Calculated properties

At the r²SCAN+SOC level, Au5AgZn4 (P4/mmm) shows a DOS within ~0.2 eV of EF of 0.245 states/eV per atom. At the r2SCAN level, MnRhCoZn (#216) (remark: doubtful) shows a K0 of 134 GPa. According to LDA, V7Pd (#229) (remark: doubtful: the average over energy may be far from the value at the Fermi level itself, and can even change the other way) has a DOS within ~0.4 eV of EF of 1.301 states/eV per atom. According to PBEsol, a (110)-oriented surface of TiNb2V (#216) (d_slab = 9.0 Å) has a surface energy γ of 2.21 J/m2. At the HSE06 level, Ag substituting for Hg (site 2 of 4) in MgCd2Hg4Te7 (P1) (1 in 8) shows a computed largest energy gap near the Fermi level of 0.765 eV and a computed energy gap between occupied and unoccupied states of 0.000 eV. At the r²SCAN+D3(BJ)+SOC level, V_Pd (q = 0) (site 3 of 5) in ZrPd14Bi (#123) (32-atom host supercell) shows a DOS within ~0.4 eV of EF of 0.946 states/eV per atom. At the PBEsol+SOC level, a (100)-oriented surface of Ni4Au3 (#139) (d_slab = 4.1 Å) shows a work function Φ of 4.77 eV. At the rVV10 level, Pb_Hf in HfTe5 (hafnium pentatelluride) (#63) (sublattice concentration 1/6) shows an a-axis length of 4.099 Å, a lattice parameter b of 14.97 Å, a c of 13.89 Å, a mean distance between the dopant and its 8 nearest neighbours of 3.301 Å and a relative variation of the volume per atom of 2.939 %. According to HSE06, a (10-11)-oriented surface of Ag4In (#166) (d_slab = 5.1 Å) has a computed energy band gap of 0.00 eV. According to r2SCAN, HfFe2Ni3 (#44) has a ν (Hill average) of 0.325, a polycrystalline longitudinal sound velocity of 5.168 km s⁻¹, a speed of sound (shear waves, polycrystal) of 2.629 km s⁻¹ and a θD from the mean sound velocity of 376.3 K. At the r²SCAN+SOC level, V_Ca (q = 0) in Ca2Zn3Ga4Al (#115) (40-atom host supercell) shows a DOS within ~0.4 eV of EF of 0.280 states/eV per atom. At the r²SCAN+SOC level, a neutral Zr vacancy (next to 8 In, 1 Mg and 3 Zr) in MgZr5In6 (P-1) (24-atom cell, from the pure elements) (remark: doubtful: it includes the strain energy of another functional's geometry) shows a defect formation enthalpy ΔHf of 1.20 eV.